1. Na2IrO3 in C2/m: r²SCAN mean Bader basin volume (Na) 7.6 Å³, mean Bader basin volume (Ir) 13.0 Å³, mean Bader basin volume (O) 13.1 Å³
2. Ag2CuNiF6 in P21/c: r2SCAN+U energy above hull 7 meV/atom, density 6.13 g/cm³
3. La3Ta2As2N4 in I4/mmm: r²SCAN field gradient Vzz (Ta) 52.6 ×10²¹ V/m², field gradient's asymmetry (Ta) 0.00, quadrupole coupling size (Ta) 4032 MHz, highest NQR line (Ta) 864 MHz, field gradient Vzz (As) 2.84 ×10²¹ V/m², field gradient's asymmetry (As) 0.00
4. HgZnP2O7 in C2: r²SCAN electrons per atom (filled shells, Hg 5d) 9.9, band centre from the valence band top (filled shells, Hg 5d) -4.79 eV, electrons per atom (filled shells, Zn 3d) 10, band centre from the valence band top (filled shells, Zn 3d) -4.14 eV, electrons per atom (filled shells, P 3p) 1.1, band centre from the valence band top (filled shells, P 3p) -5.82 eV